DFT results

Crystal	Symmetry	Case	Functional	Remark	Result
4H-SiC	P63mc	S on C's site next to a vacancy of C, on the hexagonal site of C and the quasi-cubic site of C, net spin 0 μB at charge +2 and 1 μB at charge +1	HISS + one-dimensional multiphonon theory with HSE06 coupling	from an extrapolated curve; other routes probably dominate; such values missed their lab check badly, and real capture can be far faster	direct multiphonon capture cross-section at 300 K (electron capture at charge +2) 8e-19 cm²
a shorted capacitor of wurtzite Al0.86B0.14N (0001) between Nb-ended NbN(111) electrodes	-	8 cation planes thick, ordered alloy with zigzag chains of the rarer cation, rock-salt NbN strained to fit the film, single domain, planes counted from the interface that the polarization points away from	r2SCAN+rVV10	not checked against measurements; an electrode reconstructed; an interface reacted	density of states at the Fermi level in cation plane 1 0.011 per eV per cation; density of states at the Fermi level in cation plane 2 0.0010 per eV per cation; density of states at the Fermi level in cation plane 3 0.00010 per eV per cation; density of states at the Fermi level in cation plane 4 1.4e-05 per eV per cation; density of states at the Fermi level in cation plane 5 2.8e-05 per eV per cation; density of states at the Fermi level in cation plane 6 0.00026 per eV per cation
wurtzite GaN with Mg on 8.33% of the cation sites and Zr on 8.33% of the cation sites	-	(0001) film at 0% biaxial strain, one quasi-random Ga40Mg4Zr4N48 cell, uniform polarization reversal through the layered hexagonal structure	HSE06 on r2SCAN+rVV10 geometries	-	calculated band gap (at the transition state) 2.87 eV
CH2OH on Me-amd-precovered Rh(111) (2.5 Me-amd/nm²)	-	1.57 nm² cell, Me-amd: N,N'-dimethylacetamidinate	optB88-vdW//rev-vdW-DF2	the same calculation in rev-vdW-DF2 missed its lab check on clean surfaces; the clean surface's cell may differ in width	change in adsorption energy from the clean surface (positive if weaker) -0.03 eV
surface-fluorinated monoclinic HfO2(001) bearing 7.6 bridging fluorine atoms per square nanometer	-	C atom (bonded to H and 2 C; one of 5 alike) of intact adsorbed aniline, at a coverage of 0.95/nm²	HSE06 ΔSCF on r2SCAN+rVV10 geometries	not checked against measurements; one of several forms of this termination; the surface is metastable, as it has a lower form	core-level C 1s binding-energy shift (relative to C bonded to H and 2 C in gaseous aniline, a mean over 5 such atoms) 0.25 eV
anatase titanium dioxide	I41/amd	N(O), N↑ − N↓ equivalent to 2 μB at q = +3 and 1 μB at q = +2, higher-lying local minimum at q = +2	HSE	one charge is never the lowest (negative U)	transition level above valence band (+3/+2) 2.10 eV; transition level below conduction band (+3/+2) 1.57 eV
rock salt magnesium oxide	-	Fe(Mg), charge -1, spin 3/2, about D2h symmetry, nucleus: Mg with 6 O at 2.01 to 2.11 Å, 4.23 Å from the atom with the most spin, mean of 2 alike	r2SCAN on HSE06 geometries	the isotropic part lacks core polarization	isotropic ²⁵Mg hyperfine coupling a -0.71 MHz; axial ²⁵Mg hyperfine coupling b (A∥ = a + 2b) -0.10 MHz
clean monoclinic ZrO2(001)	-	ordered monolayer of C6H6O (R-OH → RO* + H*, R = phenyl, H* on a surface anion), 3.73 molecules/nm², 1 per cell	rev-vdW-DF2	this kind of calculation missed its lab check; such changes were mostly too negative; the surface may rebuild to a lower form	change in work function on coating (the step in the vacuum level, with no band bending) -0.74 eV
[TeO(C3H2O4)(OH)4]2- (solvent: water)	-	octahedral, singlet, ligand bound by 1 carboxyl O; ligand, in any protonation state: malonate	ωB97M-V/SMD//B3LYP-D4 with no outer waters	-	Wiberg bond order from Te to the ligand's carboxyl O 0.36; Wiberg bond order from Te to oxo 0.94; lowest Wiberg bond order from Te to hydroxide 0.56; highest Wiberg bond order from Te to hydroxide 0.61
hydroxylated hexagonal La2O3(0001) (10.0 OH/nm²)	-	C atom (bonded to H, N and C; one of 2 alike) of intact adsorbed pyridine, at a coverage of 0.83/nm²	r2SCAN ΔSCF on r2SCAN+rVV10 geometries	not checked against measurements; one of several forms of this termination; the surface is metastable, as it has a lower form; a little less sure, as it converged slowly	core-level C 1s binding-energy shift (relative to C bonded to H, N and C in gaseous pyridine) -1.11 eV; final-state (screening) part of the C 1s shift (relative to C bonded to H, N and C in gaseous pyridine) -1.24 eV
MoN	Pnma	interstitial O, most stable site, O takes a site of N and pushes that atom out, O next to 6 Mo and 4 N, host N displaced off the lattice sites, O taken from H2O with release of H2	RPBE on rescaled r2SCAN geometries	not checked against measurements; the defect's cell may have distorted, which slightly raises its energy; the lowest interstitial has a host atom off its site, which may take a high barrier to reach; in the undisturbed crystal it would dissolve less, bind to vacancies much more strongly and perhaps move faster	solution energy (without zero-point energy) 3.70 eV; solution energy (with zero-point energy from r2SCAN) 3.48 eV
a-InGaZnO4 (6.9 OH/nm²)	-	band of the bend of OH bonded to Ga and In (the higher in wavenumber of 2 such; one mode per cell) at the reacting site after the step O-H* + HfCl4 → O-HfCl3* + HCl, 1.2 nm² per periodic cell	GGA-PBEsol	such values missed their lab check in r2SCAN+rVV10; one small patch, and a learned potential made the glass; the product may have lower forms	harmonic wavenumber 1124 cm-1
the gas-phase dissociation Cu(acac)(py) → Cu(py) + acac	-	acac: acetylacetonato, py: pyridine	ωB97M-V//ωB97X-D3(BJ)	not checked against measurements	bond dissociation energy at 0 K 4.14 eV
ZB ZnS(110) at a coverage of 1 H2S per top-layer Zn (2/3 as H2S*, 1/3 as SH* + H*)	-	band of the antisymmetric Hf-Cl stretch of Cl bonded to Hf (one mode per cell) at the reacting site after the step S-H* + HfCl4 → S-HfCl3* + HCl, 1.2 nm² per periodic cell	rev-vdW-DF2	not checked against measurements; the product may have lower forms	infrared intensity (per cell, field normal to the surface) 4.4 km/mol
hexagonal molybdenum monocarbide	P-6m2	tantalum interstitial migration	RPBE on r2SCAN geometries	not checked against measurements	energy of the true interstitial above the lowest form, where it takes a host atom's site 1.25 eV
Si(110) surface with all other sites capped by H	-	band of the bend of SiH bonded to Ge and two Si (2 modes per cell) beside the reacting site before the step B2H6(g) → BH3* + BH3(g) (at two bonded surface atoms (bare Ge and bare Ge)), 1.3 nm² per periodic cell	GGA-PBEsol	-	harmonic wavenumber (intensity-weighted mean) 583 cm-1
N_C defect near the polar-face SiO2/4H-SiC interface	-	3.9 Å deep in 4H-SiC from interface 1, SiO2 on the (0001) Si face, 4-fold Si-coordinated site	HSE	one site in one model; one charge is only metastable; a charge may be bound only by the small cell; this method missed its lab check	transition level above valence band of 4H-SiC (+1/0) 3.29 eV; transition level below conduction band of 4H-SiC (+1/0) -0.15 eV; transition level above valence band of amorphous SiO2 (+1/0) 5.41 eV; transition level below conduction band of amorphous SiO2 (+1/0) 2.06 eV
Sn–O bond cleavage in Sn(OH)-OSnOH (a cluster model of SnO) by H2O2 in aqueous solution with the reagent's O–O bond left intact	-	3 additional explicit water molecules, 1 M etchant, pathway in which the metal first binds the incoming group	ωB97M-V/C-PCM//B3LYP-D4	this method missed its lab check; in ωB97M-V/SMD it lies below a neighboring minimum, so is no barrier from that side; includes the metal's uptake of water; the metal may hold too few waters; forms with a further bridge, which can be much lower, were left out	Gibbs energy of the second transition state relative to the separated reactants (Sn-O forms and H transfer, 25 °C) -91.3 kJ/mol
amorphous In-Zn mixed oxide with a molar In-to-Zn ratio of 1:5	-	O atom (bonded to 4 Zn at 1.88 to 2.02 Å) (the higher in coupling of 2 such), defect-free, melt-quenched sample 6	r²SCAN	such values missed their lab check; a learned potential made the glass	quadrupole coupling C_Q of ¹⁷O 1.37 MHz; field-gradient asymmetry η 0.45
amorphous Ga-Zn mixed oxide with a molar Ga-to-Zn ratio of 2:1	-	Zn atom (with a share of the trapped electrons; neighbours O at 1.98, 2.04 and 2.09 Å; nearest metal Ga at 2.35 Å; 1.25 Å from the defect) at an O vacancy with one H 4.1 Å away (charge -1; as H on metal; the missing O was bonded to 2 Ga and 1 Zn; the metals nearest to the vacant site are Zn at 1.3 Å, Ga at 1.4 Å, Ga at 2.5 Å, Ga at 3.3 Å and Ga at 3.7 Å)	LAK on r2SCAN geometries	such values missed their lab check; a learned potential made the glass; metals trap two of the electrons; includes a lasting rearrangement of the glass	quadrupole coupling C_Q of ⁶⁷Zn -26.1 MHz; field-gradient asymmetry η 0.35
B adatom on single-layer 1T-ZrS2	-	-	GGA-PBEsol	the same calculation in r2SCAN+rVV10 missed its lab check on barriers	hopping diffusion barrier in the easiest direction 0.873 eV
reaction SiH3* → SiH2* + H* on Ru/Si-terminated CsCl-type RuSi(110) precovered with 14.4 Si per nm²	-	slab cell with a surface area of 0.97 nm²	RPBE//rev-vdW-DF2	not checked against measurements; the surface itself rearranges	reaction energy (each species adsorbed separately) 0.13 eV
Hf on Mo's site in a stack of amorphous Al2O3 between Mo(110) electrodes with 6.2 more O per nm²	-	in the electrode's outer plane at interface 1, at a site bonded to 6 Mo + 3 O, 8.9×10¹³ per cm²	r²SCAN	one site in one model	length of the Hf atom's shortest bond, to O 2.140 Å; Bader charge of the Hf atom 1.83 e
α-cristobalite SiO2(101) with 4.9 Q³ silanols/nm²	-	O atom (in C4H10AlO3; bonded to 2 O) of the adsorbed product of the step O-AlEt2* + O3 → O-AlEt(CH2CH2-OOOH)* (earlier: AlEt3 monomer binds at O-H and loses Et as C2H6), at a coverage of 0.61/nm²	r2SCAN+rVV10	the product may have lower forms	shortest bond length O-O 1.43 Å; longest bond length O-O 1.44 Å; height above the adsorbate-free surface's top heavy atom 1.8 Å
the aqueous cleavage of the Si-O bond of Si(OH)F2-OH by HF with H3O⁺	-	3 further explicit waters, etchant at 1 mol/L, its parts already together, associative path	LC-ωPBE-D3(BJ)/SMD//B3LYP-D4	this method missed its lab check	Gibbs energy of the product complex relative to the separated reactants (25 °C) 15.4 kJ/mol
bare Si0.5Ge0.5(100) slab with surface dimers buckled in a p(2 × 2) pattern	-	Cl atom (in CH3AlCl; bonded to Al, and to Si of the surface) of reacted AlMe2Cl (split into CH3AlCl (on Ge and Si) and CH3 (on Si)), at a coverage of 0.82/nm²	r2SCAN ΔSCF on r2SCAN+rVV10 geometries	not checked against measurements; one random arrangement of the alloy; other products may be lower	core-level Cl 2p3/2 binding-energy shift (relative to Cl bonded to Al in gaseous AlMe2Cl) -0.39 eV; initial-state part of the Cl 2p3/2 shift (relative to Cl bonded to Al in gaseous AlMe2Cl) 2.16 eV; final-state (screening) part of the Cl 2p3/2 shift (relative to Cl bonded to Al in gaseous AlMe2Cl) -2.55 eV
amorphous mixed oxide of indium, gallium and zinc in the atomic proportions 2:1:3	-	Zn atom (bonded to 4 O; to 5 O without the defect; 2.17 Å from the defect) at an O vacancy with one H 3.7 Å away (charge +1; as H on metal; the missing O was bonded to 3 In and 2 Zn; the metals nearest to the vacant site are Zn at 2.2 Å, In at 2.2 Å, In at 2.3 Å, In at 2.5 Å and Zn at 2.5 Å)	HSE06 on r2SCAN geometries	such values missed their lab check; a learned potential made the glass	quadrupole coupling C_Q of ⁶⁷Zn 38.9 MHz
Ge(100)-(2×1), with one OH and one H on each dimer, and every OH on the same side of the row, after replacing 2.3 OH per nm² by F	-	reaction OH(surface) + HF(g) → F(surface) + H2O(g), 1.28 nm² cell	HSE06//r2SCAN+rVV10	r2SCAN+rVV10 missed its lab check on metals	mean reaction energy (from zero up to this coverage) -0.29 eV; mean reaction energy (from 1.6 per nm² up to this coverage) -0.28 eV
H2O(ads) → OH(ads) + H(ads) on Mo(321) at an I precoverage of 6.3 nm⁻²	-	slab cell with a surface area of 1.11 nm²	r2SCAN+rVV10//rev-vdW-DF2	not checked against measurements	reaction energy (each species adsorbed separately) -1.32 eV
NH3* → NH2* + H* step on the (111) facet of Ir precovered with 1.9 hfac per nm²	-	1.61 nm² cell, hfac: hexafluoroacetylacetonate	r2SCAN+rVV10//rev-vdW-DF2	the same calculation in rev-vdW-DF2 missed its lab check on clean surfaces' barriers; the clean surface's cell may differ in width	energy of the transition state less that on the clean surface, both relative to the gas 0.05 eV
Si-C bond oxidation of SiF3-CH2SiH3 (cluster model for SiC or SiCO) by aqueous H2SO5	-	microsolvated by 3 additional waters, 1 M etchant with its components preassociated, oxidation via a stepwise route	ωB97M-V/SMD//B3LYP-D4	this method missed its lab check; B3LYP-D4 and ωB97M-V disagree, so the saddle may be misplaced; probably too high, as this functional overestimates saddles with a long O-O bond	gas-phase electronic part of the Gibbs energy barrier at 25 °C 144.4 kJ/mol; continuum solvation part of the Gibbs energy barrier at 25 °C -55.4 kJ/mol; zero-point part of the Gibbs energy barrier at 25 °C 2.2 kJ/mol; thermal enthalpy part of the Gibbs energy barrier at 25 °C -2.2 kJ/mol; entropic (-TΔS) part of the Gibbs energy barrier at 25 °C 59.4 kJ/mol
decomposition of CHNH2* to NH2* + CH* on D0₂₃-structured (I4/mmm) ZrAl3(110) with Al termination	-	-	RPBE//rev-vdW-DF2	-	activation barrier from the adsorbed reactant 0.71 eV